Computed values

DFT-r2SCAN predicts that LiMgNi2Ga2 (space group P-3m1) has a theoretical density of 6.23 g/cc, an E_hull (compound itself excluded from the hull) of 33 meV/atom, a cohesive energy E_c of 3.38 eV per atom and a density of states at the Fermi level of 0.29 per eV per atom.